Crystal, Space group, Case, Theory, Remark, Result
Na3InO3, P-1, -, r²SCAN, without LO-TO splitting, highest Γ-point phonon frequency 593 cm-1
cadmium orthogermanate, No. 74, "temperature: 300, grain: 20, mass of: Ge, mass: 118.7", "Boltzmann equation in the hybrid HSE06, with Ge's mass set to 118.7", -, "average κ_L at 300 K (HSE06 BTE, one element's mass modified) 5.68 W/mK; κ_L along the highest-κ_L direction with one element's mass modified (BTE, HSE06, 300 K) 6.36 W/mK; smallest principal value of the HSE06 BTE lattice thermal conductivity tensor at 300 K with the mass of one element artificially altered 5.33 W/mK; ratio of maximum to minimum directional lattice thermal conductivity at 300 K from the Boltzmann transport equation with HSE06 and a modified atomic mass for one element 1.19; average isotopically pure lattice thermal conductivity at 300 K (BTE, HSE06, atomic mass of one element changed) 5.74 W/mK; average phonon linewidth-to-frequency ratio at 300 K from the HSE06 Boltzmann transport equation with the mass of one element altered 3.70 %"
LiBi, No. 225, -, "Meep, on r²SCAN+rVV10", -, wire-grid polarizer extinction ratio at 193 nm 9.8 dB; WGP transmittance at 193 nm 24 %
DyTh₃Pd₁₂, No. 123, -, r²SCAN, -, D_calc 12.28 g/cm3; E_compound − E_competing phases 3 meV/atom; total DOS at the Fermi energy 0.08 per eV per atom